Task: estimate the r2SCAN result for CSi$_5$ (I$\bar{4}$m2).
Answer: theoretical band gap E$_g$ 0.00 eV

Task: estimate the r2SCAN+SOC result for In2Al3AsBi4 (R3m).
Answer: heat of formation -0.04 eV per atom

Task: estimate the LDA result for H$_4$Li$_2$Pt (I4/mmm).
Answer: average volume per atom 8.8 Å³/atom

Task: estimate the vdW-DF2 result for Cu$_3$HfS$_4$ (P$\bar{4}$3m).
Answer: DOS near E$_F$ (about ±0.2 eV) 1.150 states/eV per atom, Hill-averaged shear modulus G$_H$ 14.11 GPa, E$_{VRH}$ 35.83 GPa, elastic stiffness constant C$_{11}$ 58.06 GPa, elastic stiffness constant C$_{12}$ 9.87 GPa and elastic stiffness constant C$_{44}$ 9.71 GPa